Task: estimate the RPBE + Boltzmann transport with electron-phonon scattering result for Ga (Cmce) (axes a < c < b) (remark: the same calculation in r2SCAN missed its lab check on Hall coefficients for a constant mean free path; so anisotropic that a polycrystal's value can lie far from the mean).
Answer: ordinary RH at 295 K (H ∥ a, low-field limit, negative if electron-like) -12.2 ×10⁻¹⁰ m³/C, ordinary Hall coefficient R0 at 295 K in a weak field parallel to b (negative for electron-like carriers) -0.329 ×10⁻¹⁰ m³/C, low-field ordinary Hall coeff. (295 K, B ∥ c, n-type negative) -0.680 ×10⁻¹⁰ m³/C, 295 K ordinary Hall coeff. (low field, avg. over directions, − for electrons, + for holes) -4.40 ×10⁻¹⁰ m³/C and lattice-scattering-limited Hall mobility at 295 K based on averages over directions 25 cm²/Vs

Q: What does HSE06 + Boltzmann transport with a constant relaxation time give for C15 ZrMo2 (r2SCAN-optimized geometry) (remark: the same calculation in r2SCAN missed its lab check on Hall coefficients for a constant mean free path)?
A: The ordinary Hall coefficient R0 in the weak-field limit at 295 K (negative for electron-like carriers) is 0.831 ×10⁻¹⁰ m³/C.

Q: What does r²SCAN with spin–orbit coupling + Boltzmann transport with a constant relaxation time give for tetragonal Zr2Si (#140) (r2SCAN-optimized geometry) (remark: the same calculation in r2SCAN missed its lab check on Hall coefficients for a constant mean free path; a component's sign depends on the scattering that is assumed; so anisotropic that a polycrystal's value can lie far from the mean)?
A: The ordinary RH at 295 K (H ∥ a, low-field limit, negative if electron-like) is 0.855 ×10⁻¹⁰ m³/C, the low-field ordinary Hall coeff. (295 K, B ∥ c, n-type negative) is 16.7 ×10⁻¹⁰ m³/C and the 295 K ordinary Hall coeff. (low field, avg. over directions, − for electrons, + for holes) is 6.14 ×10⁻¹⁰ m³/C.

Q: What does r²SCAN + Boltzmann transport with a constant relaxation time give for RhIn3 (P42/mnm) (r2SCAN structure) (remark: this method missed its lab check on Hall coefficients for a constant mean free path; a component's sign depends on the scattering that is assumed)?
A: The ordinary RH at 295 K (H ∥ a, low-field limit, negative if electron-like) is -3.88 ×10⁻¹⁰ m³/C, the low-field ordinary Hall coeff. (295 K, B ∥ c, n-type negative) is -20.0 ×10⁻¹⁰ m³/C and the 295 K ordinary Hall coeff. (low field, avg. over directions, − for electrons, + for holes) is -9.24 ×10⁻¹⁰ m³/C.

Task: estimate the r²SCAN with spin–orbit coupling + Boltzmann transport with a constant relaxation time result for orthorhombic ScOs3B4 (#63) (at the r2SCAN equilibrium geometry, lattice constants ordered a < c < b) (remark: the same calculation in r2SCAN missed its lab check on Hall coefficients for a constant mean free path; the mean Hall coefficient's sign depends on the scattering that is assumed; so anisotropic that a polycrystal's value can lie far from the mean; numerically unsure, as it hardly conducts in one direction).
Answer: ordinary RH at 295 K (H ∥ a, low-field limit, negative if electron-like) 4.83 ×10⁻¹⁰ m³/C, ordinary Hall coefficient R0 at 295 K in a weak field parallel to b (negative for electron-like carriers) -0.187 ×10⁻¹⁰ m³/C, low-field ordinary Hall coeff. (295 K, B ∥ c, n-type negative) -9.84 ×10⁻¹⁰ m³/C and 295 K ordinary Hall coeff. (low field, avg. over directions, − for electrons, + for holes) -1.73 ×10⁻¹⁰ m³/C

Task: estimate the r²SCAN with spin–orbit coupling + Boltzmann transport with a constant mean free path result for tetragonal Lu2Pd2In (#127) (r2SCAN-optimized geometry) (remark: the same calculation in r2SCAN missed its lab check).
Answer: ordinary RH at 295 K (H ∥ a, low-field limit, negative if electron-like) -1.31 ×10⁻¹⁰ m³/C, low-field ordinary Hall coeff. (295 K, B ∥ c, n-type negative) -2.58 ×10⁻¹⁰ m³/C and 295 K ordinary Hall coeff. (low field, avg. over directions, − for electrons, + for holes) -1.74 ×10⁻¹⁰ m³/C

Q: What does PBEsol + Boltzmann transport with a constant relaxation time give for CaNi2As2 (I4/mmm) (r2SCAN structure) (remark: the same calculation in r2SCAN missed its lab check on Hall coefficients for a constant mean free path)?
A: The ordinary RH at 295 K (H ∥ a, low-field limit, negative if electron-like) is 1.62 ×10⁻¹⁰ m³/C, the low-field ordinary Hall coeff. (295 K, B ∥ c, n-type negative) is -0.429 ×10⁻¹⁰ m³/C and the 295 K ordinary Hall coeff. (low field, avg. over directions, − for electrons, + for holes) is 0.937 ×10⁻¹⁰ m³/C.

Q: What does r²SCAN + Boltzmann transport with a constant relaxation time give for orthorhombic BaAl2Si2 (#62) (r2SCAN-optimized geometry with lattice parameters b < a < c) (remark: this method missed its lab check on Hall coefficients for a constant mean free path; its Fermi surface is small, so slight doping could change this greatly; the mean Hall coefficient's sign depends on the scattering that is assumed; so anisotropic that a polycrystal's value can lie far from the mean)?
A: The ordinary RH at 295 K (H ∥ a, low-field limit, negative if electron-like) is -4.59 ×10⁻¹⁰ m³/C, the ordinary Hall coefficient R0 at 295 K in a weak field parallel to b (negative for electron-like carriers) is -10.7 ×10⁻¹⁰ m³/C, the low-field ordinary Hall coeff. (295 K, B ∥ c, n-type negative) is -60.1 ×10⁻¹⁰ m³/C and the 295 K ordinary Hall coeff. (low field, avg. over directions, − for electrons, + for holes) is -25.1 ×10⁻¹⁰ m³/C.

Q: What does HSE06 + Boltzmann transport with a constant relaxation time give for monoclinic Ca2Pt2In (#15) (relaxed using the r2SCAN functional, b the shortest axis and a the longest) (remark: the same calculation in r2SCAN missed its lab check on Hall coefficients for a constant mean free path; the mean Hall coefficient's sign depends on the scattering that is assumed)?
A: The 295 K ordinary Hall coeff. (low field, avg. over directions, − for electrons, + for holes) is -3.47 ×10⁻¹⁰ m³/C.

Task: estimate the PBEsol + Boltzmann transport with electron-phonon scattering result for half-Heusler MgNiBi (#216) (remark: the same calculation in r2SCAN missed its lab check on Hall coefficients for a constant mean free path).
Answer: ordinary Hall coefficient R0 in the weak-field limit at 295 K (negative for electron-like carriers) 2.06 ×10⁻¹⁰ m³/C and μ_Hall (T = 295 K, e-ph scattering only) 21 cm²/Vs

Q: What does HSE06 + Boltzmann transport with a constant relaxation time give for Hf2Si (I4/mcm) (r2SCAN structure) (remark: the same calculation in r2SCAN missed its lab check on Hall coefficients for a constant mean free path; a component's sign depends on the scattering that is assumed; so anisotropic that a polycrystal's value can lie far from the mean)?
A: The ordinary RH at 295 K (H ∥ a, low-field limit, negative if electron-like) is 1.86 ×10⁻¹⁰ m³/C, the low-field ordinary Hall coeff. (295 K, B ∥ c, n-type negative) is 27.2 ×10⁻¹⁰ m³/C and the 295 K ordinary Hall coeff. (low field, avg. over directions, − for electrons, + for holes) is 10.3 ×10⁻¹⁰ m³/C.

Q: What does LAK + Boltzmann transport with a constant mean free path give for YCoSi2 (Cmcm) (r2SCAN structure, axes c < a < b) (remark: the same calculation in r2SCAN missed its lab check; so anisotropic that a polycrystal's value can lie far from the mean)?
A: The ordinary RH at 295 K (H ∥ a, low-field limit, negative if electron-like) is 2.50 ×10⁻¹⁰ m³/C, the ordinary Hall coefficient R0 at 295 K in a weak field parallel to b (negative for electron-like carriers) is 0.751 ×10⁻¹⁰ m³/C, the low-field ordinary Hall coeff. (295 K, B ∥ c, n-type negative) is 1.78 ×10⁻¹⁰ m³/C and the 295 K ordinary Hall coeff. (low field, avg. over directions, − for electrons, + for holes) is 1.68 ×10⁻¹⁰ m³/C.

Q: What does r²SCAN with spin–orbit coupling + Boltzmann transport with a constant mean free path give for LaPd2Ga (Pnma) (r2SCAN structure, axes c < b < a) (remark: the same calculation in r2SCAN missed its lab check; a component's sign depends on the scattering that is assumed)?
A: The ordinary RH at 295 K (H ∥ a, low-field limit, negative if electron-like) is 5.80 ×10⁻¹⁰ m³/C, the ordinary Hall coefficient R0 at 295 K in a weak field parallel to b (negative for electron-like carriers) is -1.25 ×10⁻¹⁰ m³/C, the low-field ordinary Hall coeff. (295 K, B ∥ c, n-type negative) is 0.722 ×10⁻¹⁰ m³/C and the 295 K ordinary Hall coeff. (low field, avg. over directions, − for electrons, + for holes) is 1.76 ×10⁻¹⁰ m³/C.

Task: estimate the HSE06 + Boltzmann transport with a constant mean free path result for orthorhombic CaIrSn2 (#63) (at the r2SCAN equilibrium geometry, lattice constants ordered a < c < b) (remark: the same calculation in r2SCAN missed its lab check).
Answer: ordinary RH at 295 K (H ∥ a, low-field limit, negative if electron-like) 0.941 ×10⁻¹⁰ m³/C, ordinary Hall coefficient R0 at 295 K in a weak field parallel to b (negative for electron-like carriers) 7.18 ×10⁻¹⁰ m³/C, low-field ordinary Hall coeff. (295 K, B ∥ c, n-type negative) 2.40 ×10⁻¹⁰ m³/C and 295 K ordinary Hall coeff. (low field, avg. over directions, − for electrons, + for holes) 3.51 ×10⁻¹⁰ m³/C

Q: What does LAK + Boltzmann transport with a constant relaxation time give for hexagonal CaZn5 (#191) (r2SCAN-optimized geometry) (remark: the same calculation in r2SCAN missed its lab check on Hall coefficients for a constant mean free path)?
A: The ordinary RH at 295 K (H ∥ a, low-field limit, negative if electron-like) is 0.807 ×10⁻¹⁰ m³/C, the low-field ordinary Hall coeff. (295 K, B ∥ c, n-type negative) is 1.28 ×10⁻¹⁰ m³/C and the 295 K ordinary Hall coeff. (low field, avg. over directions, − for electrons, + for holes) is 0.964 ×10⁻¹⁰ m³/C.

Task: estimate the HSE06 + Boltzmann transport with a constant relaxation time result for CaCu5 (P6/mmm) (r2SCAN structure) (remark: the same calculation in r2SCAN missed its lab check on Hall coefficients for a constant mean free path).
Answer: ordinary RH at 295 K (H ∥ a, low-field limit, negative if electron-like) -0.585 ×10⁻¹⁰ m³/C, low-field ordinary Hall coeff. (295 K, B ∥ c, n-type negative) -2.51 ×10⁻¹⁰ m³/C and 295 K ordinary Hall coeff. (low field, avg. over directions, − for electrons, + for holes) -1.23 ×10⁻¹⁰ m³/C